DFT results

Task: estimate the BEEF-vdW result for NiCo3Ge4 (C2/m).
Answer: average DOS within approximately ±0.2 eV of the Fermi level 0.519 states/eV per atom

Q: What does TM give for RuFe8 (I4/mmm)?
A: The average DOS within approximately ±0.2 eV of the Fermi level is 1.158 states/eV per atom, the degree of spin polarisation around E_F is 8.80 % and the maximum local spin moment is 1.348 μB.

Task: estimate the HSE06 result for Pd2CoTi2Si4 (P-3m1) (ε_[11-20] = -0.8%, uniaxial).
Answer: average DOS within approximately ±0.2 eV of the Fermi level 0.465 states/eV per atom, energy difference ΔE with respect to the unstrained lattice 0.268 meV/atom and uniaxial stress (tension positive) -0.765 GPa

Task: estimate the SCAN result for TiY3N (Pm-3m) (remark: doubtful).
Answer: average DOS within approximately ±0.2 eV of the Fermi level 0.597 states/eV per atom and maximum local spin moment 1.314 μB

Q: What does r2SCAN give for B2 CoAl (Pm-3m) (remark: doubtful: the average over energy may be far from the value at the Fermi level itself, and can even change the other way)?
A: The average DOS within approximately ±0.2 eV of the Fermi level is 0.407 states/eV per atom.

Q: What does WC give for Ga3Ru2Ti3 (P-62m)?
A: The average DOS within approximately ±0.2 eV of the Fermi level is 0.693 states/eV per atom.

Q: What does r2SCAN give for Al2U (Fd-3m) (+3% axial strain along [001] at fixed cross-section)?
A: The average DOS within approximately ±0.2 eV of the Fermi level is 1.463 states/eV per atom, the degree of spin polarisation around E_F is 64.37 %, the maximum local spin moment is 2.577 μB, the energy difference ΔE with respect to the unstrained lattice is 9.344 meV/atom and the uniaxial stress (tension positive) is 5.145 GPa.

Q: What does r2SCAN give for Cu3AsS4 (P-43m) (+3% axial strain along [001] at fixed cross-section)?
A: The average DOS within approximately ±0.2 eV of the Fermi level is 0.314 states/eV per atom and the uniaxial stress (tension positive) is 3.064 GPa.

Task: estimate the AM05 result for AgCo8 (I4/mmm).
Answer: average DOS within approximately ±0.2 eV of the Fermi level 0.948 states/eV per atom, degree of spin polarisation around E_F -68.13 % and maximum local spin moment 1.732 μB

Q: What does LDA give for Ti7Te (Fm-3m) (same cell size and shape as Zr7Te)?
A: The average DOS within approximately ±0.2 eV of the Fermi level is 2.002 states/eV per atom and the maximum local spin moment is 0.000 μB.

Task: estimate the optB88-vdW result for Ga2Fe (P4/mmm) (remark: not the ground state; doubtful).
Answer: average DOS within approximately ±0.2 eV of the Fermi level 0.698 states/eV per atom and Fermi velocity averaged over the Fermi surface 4.080 10⁵ m/s

Q: What does r²SCAN+SOC give for Lu2ZnNi2 (Immm) (-4.5% uniaxial strain along [100])?
A: The average DOS within approximately ±0.2 eV of the Fermi level is 0.681 states/eV per atom.

Q: What does PBEsol give for Pt3Ta (I4/mmm)?
A: The average DOS within approximately ±0.2 eV of the Fermi level is 0.341 states/eV per atom, the G_H is 120.2 GPa, the VRH Young's modulus is 316.8 GPa, the c11 is 409.6 GPa, the c12 is 251.4 GPa and the c13 is 222.8 GPa.

Q: What does r2SCAN give for Ta3MoC4 (I4/mmm)?
A: The average DOS within approximately ±0.2 eV of the Fermi level is 0.390 states/eV per atom.

Q: What does OFR2 give for Cu4Si (I4/m) (ε_[110] = -0.5%, uniaxial)?
A: The average DOS within approximately ±0.2 eV of the Fermi level is 0.259 states/eV per atom.

Q: What does r2SCAN give for Cr2Ca6O (Fm-3m) (remark: not the ground state)?
A: The average DOS within approximately ±0.2 eV of the Fermi level is 0.593 states/eV per atom, the degree of spin polarisation around E_F is -17.12 % and the maximum local spin moment is 4.676 μB.